Q: What does r²SCAN give for the (11-20) face of hexagonal Cr<sub>4</sub>AuGaC<sub>2</sub> (chromium gold gallium carbide) (P-6m2) (5.7 Å film) (remark: doubtful)?
A: The vacuum work function is 4.26 eV.

Q: What does PBEsol give for a neutral Ag monovacancy (V<sub>Ag</sub>) (next to 6 Ag and 8 Ca) in rhombohedral Ca<sub>4</sub>Ag<sub>3</sub>Ge (calcium silver germanide) (R-3m) (32-atom cell)?
A: The electronic DOS in a window of about ±0.4 eV centered on the Fermi energy is 0.431 states/eV per atom.

Task: estimate the optB88-vdW result for W substituting for Hf (W<sub>Hf</sub>) (14-fold site) in monoclinic Hf<sub>4</sub>NiGe<sub>4</sub> (hafnium nickel germanide) (C2/m) (1 in 12).
Answer: electronic DOS in a window of about ±0.4 eV centered on the Fermi energy 0.417 states/eV per atom

Task: estimate the PBEsol result for the (11-20) surface of CaCu2Al (R3m) (6.3 Å film).
Answer: vacuum work function 3.65 eV

Task: estimate the rVV10 result for the (10-10) surface of ThNiAl (P-62m) (12.0 Å film).
Answer: vacuum work function 3.30 eV

Q: What does r²SCAN give for a (100) slab of tetragonal CeCu2Si2 (I4/mmm, #139) (6.0 Å film)?
A: The mean nearest-neighbour (NN) spacing is 2.486 Å, the extent of the slab's atomic coordinates along the surface normal is 4.223 Å and the shortest nearest-neighbor distance is 2.325 Å.

Q: What does PBEsol give for tetragonal TaNb<sub>4</sub>Ge<sub>3</sub> (tantalum niobium germanide) (I4/mcm)?
A: The lowest zone-center optical phonon frequency (negative if imaginary) is 83.04 cm⁻¹.

Q: What does HSE06 give for O substituting for F (site 3 of 3) in Ge2SnF8 (C2/m) (1 in 24) (remark: doubtful: it includes the strain energy of another functional's geometry)?
A: The energy of substitution is 2.48 eV.

Q: What does PBEsol give for orthorhombic Ce<sub>2</sub>Co<sub>3</sub>IrB<sub>4</sub>C<sub>2</sub> (C222)?
A: The E<sub>f</sub> is -0.52 eV atom⁻¹.

Q: What does r²SCAN give for tetragonal ScCoFeGe<sub>2</sub> (scandium cobalt iron germanide) (I-4m2)?
A: The lowest zone-center optical phonon frequency (negative if imaginary) is 133.9 cm⁻¹.

Task: estimate the r²SCAN result for a neutral Sb-on-As antisite (Sb<sub>As</sub>) in tetragonal B<sub>4</sub>PAsSb<sub>2</sub> (I-42m) (32-atom cell, from the pure elements).
Answer: formation enthalpy 0.69 eV

Task: estimate the LDA result for orthorhombic intermetallic NbMo<sub>2</sub>Pt (110) (Ama2) (10.2 Å film).
Answer: vacuum work function 4.30 eV